Calculated properties

Ti (space group P6$_3$/mmc), randomly distributed Si_Ti substitutional defects, 12.0 per 100 lattice sites
functional: PBEsol
mass per unit volume: 4.70 g/cm³
ΔV/V$_0$ vs. the defect-free crystal with equal site count (uncertainty ≥ 0.5 percentage points): -4.0 %